DFT results

Na2Ba6Nb2O17P2 (P-3m1, No. 164) was studied in r2SCAN, where its wavenumber of the most intense infrared band equals 196 1/cm, its highest infrared intensity among the vibrational modes equals 3918 km/mol, its IR intensity summed over all modes equals 22800 km/mol and its highest longitudinal-optic (LO) polar mode frequency equals 1139 1/cm. double perovskite barium zinc tungstate was studied in r2SCAN, where its wavenumber of the most intense infrared band equals 299 1/cm, its highest infrared intensity among the vibrational modes equals 3875 km/mol, its IR intensity summed over all modes equals 10484 km/mol and its highest longitudinal-optic (LO) polar mode frequency equals 699 1/cm. Within r2SCAN, Sn3Sr2O8 (C2/m, No. 12) is found to have a wavenumber of the most intense infrared band of 368 1/cm, a highest infrared intensity among the vibrational modes of 1665 km/mol, an IR intensity summed over all modes of 7576 km/mol and a highest longitudinal-optic (LO) polar mode frequency of 643 1/cm. SrGeO3 (C2/c) was studied in r2SCAN, where its wavenumber of the most intense infrared band equals 781 1/cm, its highest infrared intensity among the vibrational modes equals 475 km/mol, its IR intensity summed over all modes equals 2805 km/mol and its highest longitudinal-optic (LO) polar mode frequency equals 888 1/cm. Ca2BaSe3 (P-3m1, No. 164) was studied in r²SCAN+rVV10 and r²SCAN, where its wavenumber of the most intense infrared band equals 168 1/cm, its highest infrared intensity among the vibrational modes equals 962 km/mol, its IR intensity summed over all modes equals 1602 km/mol and its highest longitudinal-optic (LO) polar mode frequency equals 249 1/cm. Within r²SCAN and HSE06, RuPrBa2O6 (C2/m, No. 12) is found to have a wavenumber of the most intense infrared band of 508 1/cm, a highest infrared intensity among the vibrational modes of 2673 km/mol, an IR intensity summed over all modes of 13657 km/mol and a highest longitudinal-optic (LO) polar mode frequency of 709 1/cm. Within r2SCAN, Ag3NaO2 (Ibam, No. 72) is found to have a wavenumber of the most intense infrared band of 477 1/cm, a highest infrared intensity among the vibrational modes of 536 km/mol, an IR intensity summed over all modes of 1543 km/mol and a highest longitudinal-optic (LO) polar mode frequency of 544 1/cm. silicon ditelluride (P21/c, No. 14) was studied in r²SCAN+rVV10 and r²SCAN, where its wavenumber of the most intense infrared band equals 331 1/cm, its highest infrared intensity among the vibrational modes equals 234 km/mol, its IR intensity summed over all modes equals 636 km/mol and its highest longitudinal-optic (LO) polar mode frequency equals 402 1/cm. beryl (Be3Al2Si6O18) was studied in r2SCAN, where its wavenumber of the most intense infrared band equals 1204 1/cm, its highest infrared intensity among the vibrational modes equals 4800 km/mol, its IR intensity summed over all modes equals 24889 km/mol and its highest longitudinal-optic (LO) polar mode frequency equals 1296 1/cm. RhZrAs (F-43m, No. 216) was studied in r2SCAN, where its wavenumber of the most intense infrared band equals 222 1/cm, its highest infrared intensity among the vibrational modes equals 865 km/mol, its IR intensity summed over all modes equals 953 km/mol and its highest longitudinal-optic (LO) polar mode frequency equals 259 1/cm. tin selenide (P21/m, No. 11) was studied in r²SCAN+rVV10 and r²SCAN, where its wavenumber of the most intense infrared band equals 78 1/cm, its highest infrared intensity among the vibrational modes equals 452 km/mol, its IR intensity summed over all modes equals 1024 km/mol and its highest longitudinal-optic (LO) polar mode frequency equals 184 1/cm. Within r²SCAN+rVV10 and r²SCAN, BeZnTe2 (Pna21, No. 33) is found to have a wavenumber of the most intense infrared band of 442 1/cm, a highest infrared intensity among the vibrational modes of 165 km/mol, an IR intensity summed over all modes of 978 km/mol and a highest longitudinal-optic (LO) polar mode frequency of 474 1/cm.